| Crystal | Symmetry | Case | Method | Result |
|---|---|---|---|---|
| MoVSi (101̄0) surface | No. 189 | 17.2 Å thick film | DFT (LDA) | electronic density of states near the Fermi level (within about 0.2 eV) 0.676 states/eV per atom |
| Nb₂ScB₄ (010) surface | No. 71 | 6.7 Å thick film | r²SCAN+rVV10 | workfunction 4.32 eV |